Formula, Symmetry, System, Theory, Result
CsSrH2F, P4/mmm, -, BEEF-vdW, computed band gap 3.10 eV
Ge13C, "I-4m2, tetragonal", -1% biaxial strain in the (001) plane, DFT-PBEsol, volume 20.8 Å³ per atom
InGaTe3, "Cmc21, orthorhombic", -, DD-RSH-CAM, computed band gap 1.14 eV
Sr5CaAg4Zn2, "C2/m, monoclinic", -, DFT (LDA), density of states within about 0.4 eV of the Fermi level 0.754 states/eV per atom